{"formula": "HfPdGeSi", "sg": "Pmn2₁", "case": "lattice fixed to that of TiPdGeSi", "xc": "vdW-DF-cx", "computed band gap [eV]": 0.00}
{"formula": "La₆N₂O₂SeS₃", "sg": "Cm", "xc": "DD-RSH-CAM", "computed band gap [eV]": 3.35}
{"formula": "ScCu₂InO₄", "sg": "P-3m1", "xc": "DD-RSH-CAM", "computed band gap [eV]": 2.90}
{"formula": "ZnCdSn₃O₈", "sg": "Cm", "case": "[010] axis strained uniaxially by +1%", "xc": "HSE06", "computed band gap [eV]": 2.97}
{"formula": "ordered In₀.₇₅Ga₀.₂₅P₀.₇₅As₀.₂₅", "sg": "Pm", "case": "-2.25% equibiaxial strain in (001)", "xc": "HSE06", "computed band gap [eV]": 1.23}
{"formula": "Ti₃Zn₂Cd", "sg": "Cmmm", "case": "lattice fixed to that of Ti₃Zn₂Ga", "xc": "r²SCAN+D3(BJ)", "computed band gap [eV]": 0.00}
{"formula": "arsenopyrite-type iridium dinitride", "case": "[010] axis strained uniaxially by +1.2%", "xc": "HSE06", "computed band gap [eV]": 1.20}
{"formula": "LiSrSb", "sg": "P4/nmm", "xc": "DD-r²SCANH", "computed band gap [eV]": 1.42}